Computed values

Q: What does DFT (PBE) give for tetragonal niobium phosphide (NbP) (I4_1md) ((110) biaxial strain, ε = +1.5%)?
A: The energy relative to the unstrained cell is 8.813 meV/atom and the mean in-plane stress, positive in tension is 5.987 GPa.

Q: What does GFN1-xTB (tight binding) give for monoclinic RuCo2NiSi8 (C2/m) ((010) biaxial strain, ε = +1%)?
A: The energy relative to the unstrained cell is 1.369 meV/atom and the mean in-plane stress, positive in tension is 1.398 GPa.